First-principles data

PBEsol gives N-Nb2O5 (C2/m, no. 12) a harmonic mean of the directional hole effective masses of 9.033 mₑ.
PBEsol+D3(BJ) gives orthorhombic AlGaS2Se (Cmc21, no. 36) ((010)-plane biaxial strain: -1.6%) a harmonic mean of the directional hole effective masses of 1.140 mₑ.
HSE06+D3(BJ) gives monoclinic C4H3BrN2 (P21/c, no. 14) (pressurized to 2 GPa) (remark: doubtful) a harmonic mean of the directional hole effective masses of 2.624 mₑ.
r2SCAN+D3(BJ) gives hexagonal MoSe2 (P-6m2, no. 187) (pressurized to 0.5 GPa) a harmonic mean of the directional hole effective masses of 1.188 mₑ and a 50th-percentile optical transition energy of 3.881 eV. When MoSe2 (phase not stated) is measured, the hole mass is 0.75 m_e (monolayer, spin-resolved, heavier of two spin-split valence bands).
PBEsol gives monoclinic Al2TaNbO8 (Cm, no. 8) ((100)-plane biaxial strain: -2%) (remark: doubtful) a harmonic mean of the directional hole effective masses of 3.017 mₑ.
r2SCAN gives monoclinic Mg3Cd2Zn3Se8 (Cm, no. 8) (pressurized to 12 GPa) a harmonic mean of the directional hole effective masses of 0.459 mₑ.
LDA gives alpha-CF4 (C2/c) (at 4 GPa) (remark: doubtful) a harmonic mean of the directional hole effective masses of 5.633 mₑ.
PBEsol predicts that trigonal LaSiTe3 (P-31m, no. 162) (remark: doubtful) has a harmonic mean of the directional hole effective masses of 0.846 mₑ.
r2SCAN predicts that monoclinic Sr2LaTaO6 (C2/m, no. 12) has a harmonic mean of the directional hole effective masses of 3.225 mₑ.
HLE17 predicts that tetragonal Cs2HfBr5I (I4mm, no. 107) (+2% (110) biaxial strain, out-of-plane dimension fixed) (remark: doubtful) has a harmonic mean of the directional hole effective masses of 1.613 mₑ.
HSE06 gives rhombohedral ZnTlN3O6 (R3, no. 146) (remark: doubtful) a harmonic mean of the directional hole effective masses of 1.482 mₑ.
GLLB-SC gives triclinic C12H14Cl4N4O2Pt (P-1, no. 2) (pressurized to 3 GPa) (remark: doubtful) a harmonic mean of the directional hole effective masses of 4.079 mₑ.
LDA predicts that rhombohedral LaAlO3 (R-3c, no. 167) (remark: doubtful) has a harmonic mean of the directional hole effective masses of 1.616 mₑ.
r2SCAN gives triclinic Hg4As3P5 (P1, no. 1) a harmonic mean of the directional hole effective masses of 0.490 mₑ.
r2SCAN predicts that monoclinic Ag2C2N2SeS (Pm, no. 6) has a harmonic mean of the directional hole effective masses of 0.629 mₑ.
AM05 gives chalcopyrite CuBSe2 (I-42d) (at 12 GPa) a harmonic mean of the directional hole effective masses of 0.343 mₑ.